[r2SCAN] rhombohedral ordered Ge₀.₈₁₂₅Si₀.₁₈₇₅ [R3m], Al at the Ge position (site 9 of 13), on 1 of 39 sublattice sites (remark: doubtful): substitution energy = 0.27 eV
[TM] cubic Cu₃AsS₄ [P4̄3m], Pd at the As position, on 1 of 4 sublattice sites (remark: doubtful: it includes the strain energy of another functional's geometry): substitution energy = 0.39 eV
[LDA] monoclinic PbSnS₂ [P2₁/c], Al at the Pb position, on 1 of 8 sublattice sites (remark: doubtful: it includes the strain energy of another functional's geometry): substitution energy = 0.07 eV
[PET-MAD-S 1.6 (machine-learned potential)] orthorhombic ordered In₀.₅Ga₀.₅As [Pmm2], Cd at the In position (site 1 of 2), on 1 of 6 sublattice sites: substitution energy = 0.76 eV
[optB88-vdW] 6H-BaFeO₃ [P6₃/mmc], Ru at the Fe position (site 2 of 2), on 1 of 6 sublattice sites (remark: doubtful: it includes the strain energy of another functional's geometry): substitution energy = 0.92 eV
[HSE06] chalcopyrite CdGeAs2 [I-42d], Ru substituting for Ge, 1 in 8 (remark: doubtful: it includes the strain energy of another functional's geometry): substitution energy = 0.93 eV
[HSE06] LaRu2Ga3 [P6/mmm], Ge substituting for Ga, 1 in 18: substitution energy = 0.01 eV
[MS0] monoclinic Ge₃S₂Se [P2₁/m], P at the S position (site 2 of 2), on 1 of 8 sublattice sites (remark: doubtful: it includes the strain energy of another functional's geometry): substitution energy = 0.77 eV
[AM05] tetragonal AgSn₂ [I4/mmm], Ga at the Sn position, on 1 of 18 sublattice sites (remark: doubtful: it includes the strain energy of another functional's geometry): substitution energy = 0.16 eV
[PBEsol] In3Ga3B2As8 [Pm], Zn substituting for In (site 1 of 3), 1 in 6: substitution energy = -0.05 eV
[PET-OMat-S (machine-learned potential)] cubic Cu₇Ge [Fm3̄m], Sb at the Ge position, on 1 of 4 sublattice sites: substitution energy = 0.58 eV
[HSE06] karrooite (MgTi2O5) [Cmcm], Fe substituting for Mg, 1 in 6 (remark: doubtful: it includes the strain energy of another functional's geometry): substitution energy = 2.67 eV
[r2SCAN+rVV10] Mg2Cd2SeTe3 [R3m], In substituting for Cd (next to 4 Te), 1 in 8 (remark: doubtful: it includes the strain energy of another functional's geometry): substitution energy = 1.02 eV
[HSE06] tetragonal ordered Ba₀.₅Ca₀.₅Te₂ [P4/nbm], Na at the Ca position, on 1 of 8 sublattice sites (remark: doubtful: it includes the strain energy of another functional's geometry): substitution energy = 1.99 eV
[BEEF-vdW] hexagonal Cr₅BSi₃ [P6₃/mcm], Nb at the Cr position (8-fold site), on 1 of 20 sublattice sites (remark: doubtful: it includes the strain energy of another functional's geometry): substitution energy = 0.69 eV
[r2SCAN+rVV10] rhombohedral Mg₂Sc₃MnS₈ [R3̄m], Na at the Mg position, on 1 of 4 sublattice sites: substitution energy = 1.56 eV
[PET-OMat-S (machine-learned potential)] trigonal La₃Rh₉P₂ [P3̄m1], S at the P position, on 1 of 4 sublattice sites: substitution energy = 1.13 eV
[MS-PBEl] rhombohedral RbYIn₂Cl₆ [R3], S at the Cl position (site 2 of 2), on 1 of 24 sublattice sites (remark: doubtful: it includes the strain energy of another functional's geometry): substitution energy = 2.03 eV
[r2SCAN+SOC] tetragonal Zr₄MnRh₃ [P4/mmm], Hf at the Zr position (8-fold site), on 1 of 16 sublattice sites: substitution energy = -0.20 eV
[PET-OMat-S (machine-learned potential)] hexagonal CaNi₃CuB [P6/mmm], Co at the Cu position, on 1 of 6 sublattice sites: substitution energy = 0.78 eV
[PBEsol] HfZr4NbN6 [P3m1], S substituting for N (site 5 of 6), 1 in 18: substitution energy = 1.97 eV
[MACE-MPA-0+D3(BJ) (machine-learned potential)] tetragonal BeGaAlSe₄ [I4̄], In at the Al position, on 1 of 8 sublattice sites: substitution energy = 0.90 eV
[PBEsol] monoclinic LaNb₂Fe₉ [C2/m], Ti at the Nb position, on 1 of 6 sublattice sites (remark: doubtful): substitution energy = -0.42 eV
[PET-OMat-S (machine-learned potential)] triclinic TaNb₂MoS₈ [P1], Fe at the Nb position (site 2 of 2), on 1 of 4 sublattice sites (remark: doubtful: it includes the strain energy of another functional's geometry): substitution energy = 2.81 eV
[r2SCAN] monoclinic Sr₃Pd₇Si₂ [C2/m], Bi at the Si position, on 1 of 6 sublattice sites: substitution energy = 2.01 eV
[r2SCAN] Pt3Ni3Ge2Si4 [Pmm2], Al substituting for Si (site 3 of 4), 1 in 16 (remark: doubtful: it includes the strain energy of another functional's geometry): substitution energy = -0.77 eV
[SevenNet-l3i5 (machine-learned potential)] cubic KSrRhH₆ [F4̄3m], Pt at the Rh position, on 1 of 8 sublattice sites: substitution energy = -0.43 eV
[SCAN] kesterite-type Cu₂ZnSnS₄, Lu at the Sn position, on 1 of 4 sublattice sites (remark: doubtful: it includes the strain energy of another functional's geometry): substitution energy = -3.23 eV
[r2SCAN] TiTaAl4 [I-4m2], Ga substituting for Al (next to 8 Al and 4 Ti), 1 in 16: substitution energy = -0.03 eV
[PBEsol] tetragonal Ti₂NbZn₃ [P4/mmm], Ta at the Ti position, on 1 of 8 sublattice sites: substitution energy = 0.41 eV
[PET-MAD-S 1.6 (machine-learned potential)] tetragonal VWSn [I4/mmm], Ti at the vanadium position, on 1 of 10 sublattice sites: substitution energy = -0.37 eV
[PBEsol] tetragonal ordered Sn₀.₂₅Si₀.₇₅ [P4̄m2], Bi at the Sn position (site 2 of 2), on 1 of 6 sublattice sites: substitution energy = 0.96 eV